Within r2SCAN ΔSCF on r2SCAN+rVV10 geometries, a surface Si atom (bonded to 4 Ni, and to O of the adsorbate; 0.1 Å above the adsorbate-free surface's top heavy atom) beside intact adsorbed W(CO)6 on bare NiSi (010) substrate (Pnma axes, b < a, c) (adsorbed at an areal density of 0.89/nm²) (remark: its lab check passed, but had no case like this; the thin slab distorts; the surface is metastable, as it has a lower form; a bond of the surface opens) is found to have a Si 2p3/2 BE (vs. E$_F$, one-point calibration to experiment) of 99.73 eV, an E$_B$(Si 2p3/2) − E$_B$(substrate Si 2p3/2) of 0.16 eV, a Si 2p3/2 XPS shift due to initial-state effects, measured from the substrate's own peak of 0.17 eV and a final-state contribution to the Si 2p3/2 core-level shift relative to the substrate peak of -0.01 eV. A surface Si atom (bonded to 3 Co and 2 Si, and to O of the adsorbate; level with the adsorbate-free surface's top heavy atom) beside reacted SOCl2 (split into OS (on Co and Si) and 2 × Cl (on Co and Si)) on bare CoSi$_2$(111) slab whose topmost trilayer is Si–Co–Si (adsorbed at an areal density of 0.91/nm²) was studied in r2SCAN ΔSCF on r2SCAN+rVV10 geometries (remark: its lab check passed, but had no case like this; other products may be lower), where its Si 2p3/2 BE (vs. E$_F$, one-point calibration to experiment) equals 99.77 eV, its E$_B$(Si 2p3/2) − E$_B$(substrate Si 2p3/2) equals 0.38 eV, its Si 2p3/2 XPS shift due to initial-state effects, measured from the substrate's own peak equals 0.31 eV and its final-state contribution to the Si 2p3/2 core-level shift relative to the substrate peak equals 0.07 eV. A Si atom (in H9NSi3; bonded to 3 H and N) of reacted trisilylamine (rearranged) on clean MgO(100) surface (adsorbed at an areal density of 0.71/nm²) was studied in r2SCAN ΔSCF on r2SCAN+rVV10 geometries (remark: its lab check passed, but had no case like this; other products may be lower), where its E$_B$(Si 2p3/2) (adsorbate-free surface E$_{vac}$ = 0, calibrated to one experimental line) equals 105.09 eV. Within PBEsol ΔSCF on r2SCAN+rVV10 geometries, a surface Si atom (bonded to H and 3 N; 0.2 Å below the adsorbate-free surface's top heavy atom) beside reacted EtSH (split into C2H5S (on N and Si) and H (on Si)) on clean β-Si$_3$N$_4$(0001) surface (adsorbed at an areal density of 0.67/nm²) (remark: its lab check passed, but had no case like this; the surface is metastable, as it has a lower form; other products may be lower) is found to have an E$_B$(Si 2p3/2) (adsorbate-free surface E$_{vac}$ = 0, calibrated to one experimental line) of 107.22 eV and an E$_B$(Si 2p3/2) − E$_B$(substrate Si 2p3/2) of 0.49 eV. Within r2SCAN ΔSCF on r2SCAN+rVV10 geometries, a surface Si atom (bonded to 3 Si, and to C of the adsorbate; 1.9 Å below the adsorbate-free surface's top heavy atom) beside reacted GaEt3 (split into C4H10ClGa (with Cl from the slab, with no bond to the surface) and C2H5 (on Si)) on Si(100)-(2×1), with one Cl on each dimer atom (coverage 0.85 per nm²) (remark: its lab check passed, but had no case like this; other products may be lower) is found to have an E$_B$(Si 2p3/2) (adsorbate-free surface E$_{vac}$ = 0, calibrated to one experimental line) of 104.94 eV, an E$_B$(Si 2p3/2) − E$_B$(substrate Si 2p3/2) of 0.02 eV, a Si 2p3/2 XPS shift due to initial-state effects, measured from the substrate's own peak of -0.21 eV and a final-state contribution to the Si 2p3/2 core-level shift relative to the substrate peak of 0.23 eV. A Si atom (in C2H6Si; bonded to 2 C, and to 2 O of the surface) of the adsorbed product of the step O-H* + O-SiMe2(NMe2)* → (O)2SiMe2* + HNMe2 (earlier: SiMe2(NMe2)2 binds at O-H and loses NMe2 as HNMe2) on a-SiO$_2$ functionalized with OH at 4.1 groups/nm² (adsorbed at an areal density of 0.69/nm²) was studied in HSE06 ΔSCF on r2SCAN+rVV10 geometries (remark: its lab check passed, but had no case like this; one small patch, and a learned potential made the glass; the surface is metastable, as it has a lower form; the product may have lower forms), where its E$_B$(Si 2p3/2) (adsorbate-free surface E$_{vac}$ = 0, calibrated to one experimental line) equals 107.70 eV and its E$_B$(Si 2p3/2) − E$_B$(substrate Si 2p3/2) equals -1.21 eV. Within r2SCAN ΔSCF on r2SCAN+rVV10 geometries, a surface Si atom (bonded to 2 Si and 4 Ti, and to Sn of the adsorbate; 0.1 Å below the adsorbate-free surface's top heavy atom) beside reacted Sn(NMe2)4 (split into C2H6NSn (on Si and Ti), 2 × C2H6N (on Ti) and C2H6N (on Si)) on pristine (001) facet of C54-type TiSi$_2$ (adsorbed at an areal density of 0.64/nm²) (remark: its lab check passed, but had no case like this; the thin slab distorts; the surface is metastable, as it has a lower form; other products may be lower) is found to have a Si 2p3/2 BE (vs. E$_F$, one-point calibration to experiment) of 99.02 eV, an E$_B$(Si 2p3/2) − E$_B$(substrate Si 2p3/2) of 0.05 eV, a Si 2p3/2 XPS shift due to initial-state effects, measured from the substrate's own peak of 0.13 eV and a final-state contribution to the Si 2p3/2 core-level shift relative to the substrate peak of -0.08 eV. A surface Si atom (bonded to H and 2 C, and to O of the adsorbate; 0.3 Å above the adsorbate-free surface's top heavy atom) beside adsorbed atomic O on hydrogen-terminated 4H-SiC(0001) with a single Si–H bond on every outermost Si atom (adsorbed at an areal density of 1.02/nm²) was studied in HSE06 ΔSCF on r2SCAN+rVV10 geometries (remark: at best metastable, as a reacted form is lower; a bond of the surface opens), where its E$_B$(Si 2p3/2) (adsorbate-free surface E$_{vac}$ = 0, calibrated to one experimental line) equals 105.70 eV and its E$_B$(Si 2p3/2) − E$_B$(substrate Si 2p3/2) equals 0.06 eV. A Si atom (in C3H9Si; bonded to 3 C, and to Si of the surface) of the adsorbed product of the step Si-H* + SiMe3(NMe2) → Si-SiMe3* + HNMe2 on Si0.5Ge0.5(100)-(2×1), with one H on each dimer atom (coverage 0.82 per nm²) was studied in HSE06 ΔSCF on r2SCAN+rVV10 geometries (remark: its lab check passed, but had no case like this; one random arrangement of the alloy; the product may have lower forms), where its E$_B$(Si 2p3/2) (adsorbate-free surface E$_{vac}$ = 0, calibrated to one experimental line) equals 104.48 eV and its E$_B$(Si 2p3/2) − E$_B$(substrate Si 2p3/2) equals 0.48 eV. A Si atom (in H3NSi3; bonded to H and N, and to 3 Ir of the surface) of reacted trisilylamine (split into H3NSi3 (on Ir) and 6 × H (on Ir)) on pristine Ir(111) (adsorbed at an areal density of 0.98/nm²) was studied in PBEsol ΔSCF on r2SCAN+rVV10 geometries (remark: its lab check passed, but had no case like this; other products may be lower), where its Si 2p3/2 BE (vs. E$_F$, one-point calibration to experiment) equals 100.24 eV. Within RPBE ΔSCF on r2SCAN+rVV10 geometries, a Si atom (in C3H7ClSi; bonded to C and Cl, and to O and Ru of the surface) of reacted Si(nPr)Cl3 (split into C3H7ClSi (on O and Ru) and 2 × Cl (on Ru)) on Ru(0001) with one hcp-bound O atom per four top-layer Ru atoms (2×2 periodicity) (adsorbed at an areal density of 0.99/nm²) (remark: its lab check passed, but had no case like this; other products may be lower) is found to have a Si 2p3/2 BE (vs. E$_F$, one-point calibration to experiment) of 100.25 eV.